| formula | system | theory | remark | result |
|---|---|---|---|---|
| thermal ALD of Ni2Si on Ni-terminated δ-Ni2Si(100) (axes b < a < c) from Ni(tmeda)Cl2, then SiH4 | doses: 10 Pa for 2 s then 100 Pa for 10 s, with 5 s purges, tmeda: tetramethylethylenediamine | a mean-field microkinetic model on RPBE//rev-vdW-DF2 (worse than guessing on published processes) | this model missed its lab check; growth from the precursor alone may be false; the model has no sink for the precursor's carbon, so any that stays limits growth; some by-products' volatility is assumed; the precursor may be bound too weakly, as this method favours another spin; saturation is unsure, as dense layers rebuild the surface; self-limited growth, off the film's composition; the amount may depend on the film's assumed reach | net Ni growth per cycle at 400 °C 20 atoms/nm²; net Si growth per cycle at 400 °C 41 atoms/nm² |
| thermal ALD of NiSi2 on Si-terminated NiSi2(111) from Ni(tmeda)Cl2, then SiH4, then H2 | doses: 10 Pa for 2 s then 100 Pa for 10 s then 100 Pa for 10 s, with 5 s purges, tmeda: tetramethylethylenediamine | a mean-field microkinetic model on rev-vdW-DF2 (worse than guessing on published processes) | this model missed its lab check; growth from the precursor alone may be false; the model has no sink for the precursor's carbon, so any that stays limits growth; some by-products' volatility is assumed; saturation is unsure, as dense layers rebuild the surface; self-limited growth, off the film's composition | net Ni growth per cycle at 300 °C 3.3 atoms/nm²; net Si growth per cycle at 300 °C 1.6 atoms/nm² |